Q: What does DFT (LDA) give for a neutral V-on-Se antisite (site 1 of 3) in Mo3VSe3Te5 (space group P3m1) (36-atom cell, from the pure elements) (remark: doubtful: it includes the strain energy of another functional's geometry)?
A: The formation energy E_f is 3.5 eV.

Task: estimate the rVV10 result for a neutral Sn-on-S antisite (site 4 of 4) in TiSnPt2S8 (space group P2/m) (24-atom cell, from the pure elements).
Answer: formation energy E_f 0.6 eV

Task: estimate the DFT-HSE06 result for a neutral Cl vacancy in Rb2PdBr4Cl2 (space group I4/mmm) (36-atom cell, from the pure elements) (remark: doubtful: it includes the strain energy of another functional's geometry).
Answer: formation energy E_f 0.7 eV

Q: What does DFT-PBEsol give for a neutral As vacancy defect (VAs) (site 1 of 2) in triclinic GaAl2N2As (space group P1, triclinic) (24 atoms per supercell, pure elements as reference)?
A: The formation energy E_f is 1.1 eV.

Task: estimate the OFR2 result for a neutral H interstitial in ZrSi2C3 (space group Pmm2) (24-atom cell, from the pure elements) (remark: doubtful: it includes the strain energy of another functional's geometry).
Answer: formation energy E_f 0.6 eV

Q: What does DFT-HSE06 give for a neutral S vacancy (next to 4 Pb and 2 Sn) in PbCdSn2S4 (space group Pm) (32-atom cell, from the pure elements) (remark: doubtful: it includes the strain energy of another functional's geometry)?
A: The formation energy E_f is 2.0 eV.

Q: What does DFT (LDA) give for a neutral As vacancy in U2AsN2 (space group P-3m1) (30-atom cell, from the pure elements) (remark: doubtful: it includes the strain energy of another functional's geometry)?
A: The formation energy E_f is 3.8 eV.

Q: What does DFT (LDA) give for a neutral Ir-on-Li antisite (IrLi) in rhombohedral KLi6IrO6 (space group R-3m, rhombohedral) (28 atoms per supercell, pure elements as reference) (remark: doubtful: it includes the strain energy of another functional's geometry)?
A: The formation energy E_f is 5.0 eV.

Task: estimate the DFT-PBEsol result for a neutral Au vacancy defect (VAu) in rhombohedral Rb2KAu3Bi2 (space group R-3m, rhombohedral) (32 atoms per supercell, pure elements as reference) (remark: doubtful).
Answer: formation energy E_f 0.5 eV

Task: estimate the DFT-PBEsol result for a neutral native Zr interstitial (Zr_i) in cubic ZrBi (space group P213, cubic) (in the zirconium-rich limit, using a cell of 32 atoms).
Answer: formation energy E_f 4.3 eV

Task: estimate the DFT-r2SCAN result for a neutral Fe-on-Mn antisite in MnFe3N4 (space group I-42m) (32-atom cell, from the pure elements).
Answer: formation energy E_f 0.4 eV

Task: estimate the PET-OMAD-S (machine-learned potential) result for a neutral Cu vacancy in CsCu4Se3 (space group P4/mmm) (32-atom cell, from the pure elements).
Answer: formation energy E_f 0.2 eV